DFT results

When monoclinic Au5 Ga2 Zn2(001) (space group C2/m, no. 12) (10.5 Å thick) is calculated with HSEsol, the vacuum work function is 4.41 eV. When cubic B1 Rh6 Ti2(111) (space group Fm-3m, no. 225) (18.0 Å thick) is calculated with SCAN+rVV10, the vacuum work function is 5.38 eV. We ran DFT (r2SCAN) on the (100) surface of Ti2Ag3 (space group P4/nmm) (10.0 Å film) and found that its vacuum work function is 3.71 eV. We ran optB88-vdW on η-AuSn4(001) (space group Ccce, no. 68) (6.5 Å thick) and found that its vacuum work function is 4.20 eV. When rhombohedral La1 S2 Y1(11-20) (space group R-3m, no. 166) (3.9 Å thick) is calculated with DFT (r2SCAN), the vacuum work function is 2.39 eV. When cubic Ag1 In1 La1 Sr1(110) (space group F-43m, no. 216) (11.0 Å thick) is calculated with vdW-DF, the vacuum work function is 2.16 eV. We ran DFT (LDA) on the (101) surface of V3Cr2Ru (space group P4/mmm) (5.5 Å film) and found that its vacuum work function is 3.80 eV. When the (101) surface of RhNi2Al3 (space group P4/mmm) (13.8 Å film) is calculated with DFT (r2SCAN), the vacuum work function is 4.32 eV.